- ScLa$_2$Mg$_5$ [No. 139]: DFT-PBEsol D(E) averaged from about 0.2 eV below to about 0.2 eV above E$_F$ 0.970 states/eV per atom